## monoclinic Ag$_{3}$I$_{2}$ClBr$_{6}$ (space group C2/m)
DFT (PBEsol) results
compression modulus: 22 GPa

## triclinic ordered Sn$_{0.2}$Ge$_{0.8}$Se$_{0.6}$Te$_{0.4}$ (space group P1), neutral Ge-on-Te antisite defect (Ge$_{\mathrm{Te}}$) (3-fold site), 30-atom supercell, elemental reference states
hybrid DFT (HSE06) results
remark: doubtful: it includes the strain energy of another functional's geometry
ΔE$_{f}$: 1.27 eV

## monoclinic ZnVF$_{5}$ (space group C2/c)
r2SCAN+D3(BJ)-ATM results
maximum site-projected spin moment: 1.631 μB

## rhombohedral RbTlBr$_{3}$ (space group R-3), neutral missing Tl atom (V$_{\mathrm{Tl}}$) (site 2 of 2), 40-atom supercell, elemental reference states
DFT (PBEsol) results
ΔE$_{f}$: 1.71 eV

## monoclinic CuSnBiSe$_{3}$(010) surface (space group P2$_{1}$/m), 8.1 Å thick film
hybrid DFT (HSE06) results
surface formation energy: 0.19 J/m2

## Ti4O7 (space group P-1), V substituting for Ti (site 4 of 4), 1 in 16
DFT (r2SCAN) results
remark: doubtful: the cells may be in different spin or electronic states, so their differences needn't come from the stated change
total spin magnetic moment of the cell: 8.713 μB

## MgV$_{5}$Ru$_{6}$, (001)-oriented slab, roughly 13 Å in thickness, a {110} face of the cubic parent, outermost ruthenium substituted with osmium
vdW-DF3-opt1 results
density of states within about 0.2 eV of the Fermi energy: 0.837 states/eV per atom

## orthorhombic Ba$_{2}$Au$_{4}$Sn$_{3}$Sb (space group C222), Ba-site K (K$_{\mathrm{Ba}}$), on 1 of 6 sublattice sites
DFT (PBEsol) results
ΔE$_{sub}$: 1.71 eV